Simulation summary

DFT (r2SCAN) gives TiRu2CN2 (P-3m1) a density of states within about 0.2 eV of the Fermi level of 0.655 states/eV per atom, a Drude plasma energy (mean over directions) of 3.876 eV, a Drude plasma energy (in the basal plane) of 3.781 eV, a Drude plasma energy (along c) of 4.058 eV, a resistivity times mean free path, ρλ (mean over directions) of 11.40 10⁻¹⁶ Ω m² and a resistivity times mean free path, ρλ (in the basal plane) of 11.84 10⁻¹⁶ Ω m².